compound	symmetry	system	functional	remark	result	lab value
Ni5AuZn6	Pmmm	ε_[100] = +1%, uniaxial	AM05	-	DOS within ~0.4 eV of EF 0.348 states/eV per atom	-
HfTaSi2	R-3m	-	LAK	-	DOS within ~0.2 eV of EF 0.478 states/eV per atom; ⟨vF⟩ 5.219 10⁵ m/s	-
MgSiN2	R3m	+3% biaxial strain in the (0001) plane	SevenNet-0 (machine-learned potential)	-	frequency of the lowest Γ-point optical mode (negative values denote imaginary frequencies) 213.2 cm⁻¹	-
ordered CsCl0.5Br0.5	P4/mmm	biaxial ε∥ = +1.5%, (001) plane	PBEsol+D3(BJ)	-	CBM effective mass 0.48 mₑ	-
ordered Ba0.5Ca0.5ZrO3	Imm2	-	DFT (PBEsol)	-	total energy with respect to the Amm2 structure -36.03 meV atom⁻¹	-
NbMo3S3Se2Te3	Pm	-	PBE+D3(BJ)	-	shortest center-to-vertex distance in the Se coordination polyhedron 2.521 Å; first-shell Se bond distance (max.) 2.542 Å	-
KInP2S7	C2	biaxial ε∥ = -2.25%, (001) plane	DFT (PBEsol)	-	density 2.712 g/cc; mean nearest-neighbour (NN) spacing 2.196 Å; out-of-plane strain normal to (001) 3.774 %	unstrained KInP2S7 (phase not stated): density 2.686 g/cm³ (single crystal, calculated from X-ray cell)
AlB5As6	Amm2	-	PBE+D3(BJ)	-	calculated Eg 0.00 eV	-
NbTi3Si2Ge2	Pmmm	-	DFT (PBEsol)	-	formation energy per atom -0.50 eV/atom	-
InHgO	Cmme	at a pressure of 9 GPa	rSCAN	-	DOS within ~0.2 eV of EF 0.324 states/eV per atom	-
NaSnSb	P63mc	-	PET-MAD-S 1.6 (machine-learned potential)	-	single-crystal elastic constant C44 14.40 GPa; ν_VRH 0.272; isotropic aggregate VP 3.180 km s⁻¹; transverse acoustic velocity vT in polycrystalline form 1.781 km s⁻¹; Debye temperature derived from elastic moduli 187.3 K	-
FeGa4	Im-3m	-	DFT (PBE)	doubtful	density 6.426 g/cc; mean nearest-neighbour (NN) spacing 2.413 Å; a-axis lattice constant 5.572 Å; average distance from the Fe site to its 8 nearest neighbors 2.413 Å	-
NdFeS3	Pm-3m	-	DFT (PBEsol)	-	V/N 18.1 Å^3/atom	-
PdTeSe	P3m1	biaxial ε∥ = +3%, (0001) plane	PBE+D3(BJ)	-	DOS within ~0.2 eV of EF 0.453 states/eV per atom; strain energy 13.82 meV atom⁻¹; average in-plane stress (tensile positive) 3.411 GPa	-
SnTiC2	R-3m	-2.4% biaxial strain in the (0001) plane	PW91	-	DOS within ~0.2 eV of EF 0.223 states/eV per atom; ⟨vF⟩ 5.228 10⁵ m/s	-
cesium scandium double molybdate	P-3m1	+1% strain along [1-100], no Poisson relaxation	DFT (PBE)	-	calculated Eg 3.61 eV	-
FeAu2Ni4	R-3m	-	MACE-MPA-0 (machine-learned potential)	-	formation energy per atom 0.21 eV/atom	-
CaMgH4	P21/m	-	DFT-LDA	doubtful: it relaxed to a cell whose proportions differ from the given one's by over 8%	V/N 9.9 Å^3/atom	-
Fe2CoCu	I4/mmm	-	DFT (PBEsol)	-	density 8.804 g/cc; mean nearest-neighbour (NN) spacing 2.459 Å; a-axis lattice constant 7.137 Å; c-axis length 6.936 Å	-
Sc5BN6	P3m1	-	r2SCAN meta-GGA	-	V/N 13.2 Å^3/atom	-
YIn4N5	I4/m	under biaxial strain of +1.5% in the (001) plane, other dimensions fixed	r2SCAN meta-GGA	-	calculated Eg 0.69 eV	-
RbLaZr2O6	Amm2	biaxial ε∥ = +1.6%, (001) plane	DFT (PBE)	-	strain energy 6.433 meV atom⁻¹; average in-plane stress (tensile positive) 4.496 GPa	-
EuBi3	P4/mmm	-0.75% biaxial strain in the (001) plane	WC	-	DOS within ~0.4 eV of EF 1.107 states/eV per atom; maximum site-projected spin moment 6.745 μ_B	-
Sr2AgO4	I4/mmm	ε_[100] = +1.5%, uniaxial	DFT (PBE)	doubtful	DOS within ~0.2 eV of EF 0.192 states/eV per atom	-
ditantalum pentoxide	Cmmm	-	r2SCAN meta-GGA	-	directional harmonic mean hole mass ⟨1/mh*⟩⁻¹ 2.129 mₑ	-
elemental ruthenium	-	-	r2SCAN meta-GGA	doubtful	DOS within ~0.2 eV of EF 0.757 states/eV per atom	-
BiSbTe3	-	atomically thin sheet, -0.5% in-plane biaxial strain	DFT (PBE)	-	directional harmonic mean hole mass ⟨1/mh*⟩⁻¹ 0.651 mₑ	-
CoAg	P-3m1	-	revPBE	-	magnetic moment per atom 0.84 μ_B/atom	-
ordered AlP0.75As0.25	Amm2	ε_[010] = +2.4%, uniaxial	DFT-LDA	-	calculated Eg 1.20 eV	-
LaAgZn	P-6m2	ε_[11-20] = -1%, uniaxial	DFT (PBE)	-	V/N 23.9 Å^3/atom	-
SrPbBr4	P4/nmm	-	rev-vdW-DF2	-	V/N 31.8 Å^3/atom	-
LiMnSeTe	Cm	ε_[100] = -1.5%, uniaxial	DFT (PBE)	-	magnetic moment per atom 0.00 μ_B/atom	-